Simulation summary

orthorhombic Cu2SiTe2Se in Cmc21; r²SCAN; largest shear thickness coupling k2 1.2 %; largest clamped film e31f 0.34 C/m²; largest harvesting figure 0.96 GPa
trigonal WMo3Te4Se4 in P3m1; r²SCAN+rVV10 and r²SCAN; largest shear thickness coupling k2 0.0 %; largest clamped film e31f 0.05 C/m²; largest harvesting figure 0.01 GPa
tetragonal Cu4TiTe4 in I-42m; r²SCAN; largest shear thickness coupling k2 0.4 %; largest clamped film e31f 0.12 C/m²; largest harvesting figure 0.13 GPa
wurtz-stannite Li2CdGeO4; r²SCAN; largest shear thickness coupling k2 14.6 %; largest clamped film e31f 1.10 C/m²; largest harvesting figure 15.9 GPa
triclinic SrAg2SiSe3S in P1; r²SCAN+rVV10 and r²SCAN; largest shear thickness coupling k2 2.3 %; largest clamped film e31f 0.37 C/m²; largest harvesting figure 1.0 GPa
MgCd2Se3 in Imm2; r²SCAN+rVV10 and r²SCAN; largest shear thickness coupling k2 3.0 %; largest clamped film e31f 0.26 C/m²; largest harvesting figure 0.9 GPa
orthorhombic Sr2SiSe4 in Ama2; r²SCAN+rVV10 and r²SCAN; largest shear thickness coupling k2 15.7 %; largest clamped film e31f 0.78 C/m²; largest harvesting figure 6.2 GPa
rhombohedral indium monotelluride (InTe) in R3m; r²SCAN+rVV10 and r²SCAN; largest shear thickness coupling k2 0.2 %; largest clamped film e31f 0.03 C/m²; largest harvesting figure 0.01 GPa
CrTaNbO6 in P42nm; PBEsol+U; largest shear thickness coupling k2 0.2 %; largest clamped film e31f 0.29 C/m²; largest harvesting figure 0.38 GPa
AgCu2TaSe4 in P-42m; r²SCAN+rVV10 and r²SCAN; largest shear thickness coupling k2 0.8 %; largest clamped film e31f 0.12 C/m²; largest harvesting figure 0.28 GPa
orthorhombic Ag3VSe2S2 in Cmm2; r²SCAN+rVV10 and r²SCAN; largest shear thickness coupling k2 2.8 %; largest clamped film e31f 0.15 C/m²; largest harvesting figure 0.39 GPa
MgFe3Cr8O16 in P-4m2; r²SCAN+U and HSE06; largest shear thickness coupling k2 0.1 %; largest clamped film e31f 0.14 C/m²; largest harvesting figure 0.17 GPa